Calculated properties

crystal  space group  system  method  remark  result  measured
beta-tin Si  I41/amd  +1.2% uniaxial strain along [110]  PBEsol  without LO-TO splitting  highest phonon wavenumber at q = 0 (without LO–TO splitting) 332 cm⁻¹  unstrained Si (Fd-3m): highest zone-centre phonon 520 cm⁻¹ (Raman scattering)
PbVH8  Amm2, #38  -  PBEsol  not the ground state  formation energy per atom 0.33 eV/atom  -